Computed values

* Ba3STe2 [P-3m1]: PET-OMat-S (machine-learned potential) (remark: without LO-TO splitting) maximum zone-center phonon frequency (no LO-TO splitting) 178 1/cm